Calculated properties

B at the Σ5 (210)[001] symmetric tilt grain boundary in fcc Rh, 1.24 solute atoms per nm² | r²SCAN (remark: this method missed its lab check) | segregation energy from its most stable site in bulk Rh (negative if bound) (most stable site) -1.20 eV